Computed values

diamond cubic Si [Fd-3m], Sb on Si's site next to a vacancy of Si, charge 0, spin 1/2, about Cs symmetry, nucleus: Si with 4 Si at 2.35 to 2.36 Å, 3.83 Å from the atom with the most spin, mean of 2 alike by HSE06 (remark: the ground state is unsure; the isotropic part lacks core polarization) → ²⁹Si principal hyperfine coupling constant (smallest in magnitude) -21.0 MHz, median-magnitude eigenvalue of A(²⁹Si) -21.9 MHz, ²⁹Si A-tensor eigenvalue of greatest magnitude -35.3 MHz